Calculated properties

With r2SCAN+rVV10, we obtain for a platinum adatom on silver (110) (remark: this method missed its lab check on metal adatoms; one such structure, met by chance) an atomic adsorption energy with respect to the isolated atom, once incorporated into or reconstructing the surface of -5.539 eV.

With r2SCAN+rVV10, we obtain for an isolated Co adatom on Al(111) whose top layer contains Pt at a fraction of 1/4 (remark: this method missed its lab check on metal adatoms; a lower site may have been missed; functionals disagree on its spin; the added element's arrangement is assumed; one such structure, met by chance) an atomic adsorption energy with respect to the isolated atom, once incorporated into or reconstructing the surface of -5.772 eV.

Calculations on a single C adatom on monolayer 1T-HfS2 with r2SCAN+rVV10 (remark: not checked against measurements; one such structure, met by chance) yield an atomic adsorption energy with respect to the isolated atom, once incorporated into or reconstructing the surface of -3.971 eV.

Calculations on a single Ta adatom at a close-packed step on the Cu(100) surface with r2SCAN+rVV10 (remark: this method missed its lab check on metal adatoms; functionals disagree on its spin; one such structure, met by chance) yield an atomic adsorption energy with respect to the isolated atom, once incorporated into or reconstructing the surface of -6.243 eV.